{"compound": "potassium lithium tantalum oxide KLiTa₂O₆", "space_group": "Pmm2", "method": "r2SCAN+rVV10", "electron band mass [m_0]": 0.49}
{"compound": "GeSi₂N₄", "space_group": "Pm", "system": "biaxial ε∥ = -2.4%, (100) plane", "method": "PBE+D3(BJ)", "electron band mass [m_0]": 0.49}
{"compound": "scandium indium aluminum oxide Sc₂InAlO₆", "space_group": "R3", "method": "GGA-PBEsol", "electron band mass [m_0]": 0.49}
{"compound": "indium copper oxide InCu₇O₄", "space_group": "R3̄m", "method": "PBE+U+D3(BJ)", "electron band mass [m_0]": 0.25}
{"compound": "LaP3O9", "space_group": "C2221", "method": "r²SCAN", "remark": "doubtful", "electron band mass [m_0]": 7.19}
{"compound": "tantalum niobium nitride TaNb₅N₆", "space_group": "Cm", "method": "r²SCAN", "electron band mass [m_0]": 0.50}
{"compound": "HfZrSi₂O₈", "space_group": "I4̄m2", "system": "biaxial ε∥ = +1%, (110) plane", "method": "GGA-PBE", "electron band mass [m_0]": 1.83}
{"compound": "magnesium cadmium zinc sulfide Mg₂CdZnS₄", "space_group": "P3m1", "system": "in the Mg₂CdZnSe₄ lattice", "method": "GGA-PBEsol", "electron band mass [m_0]": 0.18}
{"compound": "KNa2AgO2", "space_group": "I4mm", "method": "PBEsol+D4", "electron band mass [m_0]": 0.72}
{"compound": "strontium zirconium tin oxide Sr₃ZrSn₂O₉", "space_group": "Pmm2", "method": "r²SCAN", "remark": "doubtful", "electron band mass [m_0]": 0.30}
{"compound": "lead zirconium titanium oxide Pb₂ZrTiO₆", "space_group": "I4/m", "system": "(001)-plane biaxial strain: +3%, cell clamped out of plane", "method": "GGA-PBE", "remark": "doubtful: the result may have an error that comes from the set-up or the analysis", "electron band mass [m_0]": 0.82}
{"compound": "Zn2SnSiO6", "space_group": "R3", "system": "+2% biaxial strain in the (11-20) plane", "method": "LDA", "electron band mass [m_0]": 0.25}
{"compound": "cubic AgTaO₃", "system": "biaxial ε∥ = -2%, (001) plane", "method": "LDA", "electron band mass [m_0]": 0.34}
{"compound": "SrPbTi2O6", "space_group": "Amm2", "system": "-3% biaxial strain in the (001) plane, other dimensions held", "method": "GGA-PBE", "remark": "doubtful", "electron band mass [m_0]": 0.67}
{"compound": "InGaSSe", "space_group": "R3m", "method": "PBE+D3(BJ)", "electron band mass [m_0]": 0.12}
{"compound": "K₂BaGeO₄", "space_group": "I4̄", "method": "WC", "electron band mass [m_0]": 0.44}